We ran r2SCAN ΔSCF on r2SCAN+rVV10 geometries on a surface Zn atom (bonded to 2 F and O, and to N of the adsorbate; 0.2 Å below the adsorbate-free surface's top heavy atom) beside intact adsorbed aniline on wurtzite ZnO(10-10) face after fluorination to 11.9 F atoms per nm² (adsorbed at an areal density of 0.75/nm²) (remark: its lab check passed, but had no case like this; the surface is metastable, as it has a lower form; a bond of the surface opens) and found that its zinc 2p3/2 core-electron binding energy shift (ΔCEBE) from the same level in the substrate is 0.74 eV, its initial-state part of BE(Zn 2p3/2) − BE(substrate Zn 2p3/2) is 0.04 eV and its final-state relaxation term in BE(Zn 2p3/2) − BE(substrate Zn 2p3/2) is 0.70 eV.